According to r2SCAN meta-GGA, Rh_Si in zinc-blende Ge0.5Si0.5 (ordered approximant, zero net defect charge, unpaired electrons: 1) (remark: rough, as its electronic state depends on the k-points) has a distance between Rh and its 3 nearest Ge neighbours of 2.38 angstrom, a harmonic rhodium–germanium stretch constant for the 3 closest germanium atoms of 8.6 eV/Å², a d(Rh–Ge) for the 4th nearest Ge atom of 2.39 angstrom and a Rh–Ge stretching force constant for the 4th nearest Ge atom of 8.3 eV/Å².